Simulation summary

[r2SCAN+rVV10] vacuum-separated HfO₂ (111) slab containing 5 cation planes and constructed from the non-centrosymmetric orthorhombic structure (space group Pca2_1), polar axis c, with 1 × (3 O replaced by 2 N) on each face per 45 Å² cell (remark: not checked against measurements; includes the effect of the field from its faces' net charge): excess stress per face along the cell's 7.11 Å edge (positive if tensile) = 3.93 N/m, excess stress per face perpendicular to the cell's 7.11 Å edge (positive if tensile) = 1.40 N/m, magnitude of the shear excess stress per face along the cell's 7.11 Å edge = 0.26 N/m